Formula  Symmetry  Case  Functional  Remark  Isotropic part of the ⁵¹V A tensor [MHz]  Vanadium-51 axial hyperfine parameter b (with A∥ = a + 2b) [MHz]
4H-silicon carbide  P63mc  complex formed by vanadium replacing Si and Mg replacing Si, 4H polytype, charge -2, spin 1/2, on the quasi-cubic site of Si and the quasi-cubic site of Si, about C1 symmetry, nucleus: V with 4 C at 1.85 to 2.01 Å, part of the defect and with the most spin  DD-PBE0 on HSE06 geometries  transition-metal guests' couplings missed their lab check; the orbital term is left out, and may be large  -66.8  -88.7